Computed values

Calculations on BH3 adsorbed on silicon (100)-(2×1) terminated with one Cl per dimer atom (coverage 0.85 per nm², reacted: its B on 2 Si, inserted into a surface bond, and in the surface 1 Si-Si bond opened) with ωB97M-V//r2SCAN+rVV10 (remark: not checked against measurements; counts from the monomer, though the vapour can be largely dimers; other products may be lower) yield a reactive adsorption energy relative to the gas-phase molecule (negative = exothermic) of -0.41 eV.